- SrMg₂Ag₂Sn₂ (space group R3̄m, No. 166), (101̄0) facet, 4.1 Å slab: r2SCAN+D3(BJ) (remark: doubtful: it includes the strain energy of another functional's geometry) surface energy 1.0 J/m2
- Ba₃FeN₃ (space group P6₃/m, No. 176): PBEsol+DMFT largest lasting moment of a d shell in the paramagnet 1.953 μB, largest instantaneous moment of a d shell 2.378 μB
- ordered SnGe₀.₅Si₁.₅N₄ (space group Cm, No. 8), point defect C(N) (site 1 of 6), on 1 of 16 sublattice sites: PBEsol+D3(BJ) (remark: doubtful: it includes the strain energy of another functional's geometry) substitution energy 3.8 eV
- SrSbO₃ (space group R3, No. 146): DFT (PBEsol) mean electronic relative permittivity 4.620, long-wavelength refractive index (mean over directions) 2.150, birefringence (extraordinary less ordinary index) -0.237